Rb2Se3 in Cmc21, -1.5% uniaxial strain along [010] by vdW-DF-C09 => electron effective mass m* 0.52 m_e
Ni6SbSe2 in I4mm by DFT (r2SCAN) (remark: doubtful: it includes the strain energy of another functional's geometry) => E_form -0.18 eV per atom